{"formula": "ordered GaAs₀.₅Sb₀.₅", "sg": "R3m", "xc": "GGA-PBEsol", "lattice constant a [Å]": 4.169, "lattice parameter c [Å]": 40.82}
{"formula": "ordered Cd₀.₃₇₅Zn₀.₆₂₅S", "sg": "P3m1", "xc": "r2SCAN meta-GGA", "lattice constant a [Å]": 3.918, "lattice parameter c [Å]": 26.07}
{"formula": "Al₃As₆Ga₂In", "sg": "Pm", "xc": "GGA-PBEsol", "lattice constant a [Å]": 7.046, "length of lattice vector b [Å]": 4.065, "lattice parameter c [Å]": 9.959}
{"formula": "Cu2GaBS4", "sg": "I-4", "xc": "GGA-PBEsol", "lattice constant a [Å]": 5.094, "lattice parameter c [Å]": 9.834, "mass per unit volume [g/cm³]": 4.372, "mean NN distance [Å]": 2.064, "shortest nearest-neighbor distance [Å]": 1.938}
{"formula": "FeNi₄Pt", "sg": "P3m1", "case": "Li replacing Ni (next to 9 Ni and 3 Pt), with 6.25% lithium", "xc": "GGA-PBEsol", "lattice constant a [Å]": 2.567, "lattice parameter c [Å]": 12.19, "average nearest-neighbor distance at the 12-coordinate dopant site [Å]": 2.556, "relative change in volume per atom [%]": 0.089}
{"formula": "CdPbSeTe", "sg": "R3m", "case": "Sb replacing Te, on 1 of 7 sublattice sites", "xc": "GGA-PBE", "lattice constant a [Å]": 4.368, "lattice parameter c [Å]": 21.15, "average nearest-neighbor distance at the 6-coordinate dopant site [Å]": 3.104, "relative change in volume per atom [%]": -0.422}
{"formula": "Ba2Sn", "sg": "Pnma", "xc": "GGA-PBEsol", "lattice constant a [Å]": 8.544, "length of lattice vector b [Å]": 5.585, "lattice parameter c [Å]": 10.55, "mass per unit volume [g/cm³]": 5.190, "mean NN distance [Å]": 3.477, "shortest nearest-neighbor distance [Å]": 3.430}
{"formula": "C14 CdCu₂", "xc": "GGA-PBE", "lattice constant a [Å]": 5.078, "lattice parameter c [Å]": 8.040, "mass per unit volume [g/cm³]": 8.860, "mean NN distance [Å]": 2.629, "average distance between Cu and its 6 nearest neighbours [Å]": 2.519, "experiment": "a = 4.96, c = 7.99 Å (MgZn2 type (C14))"}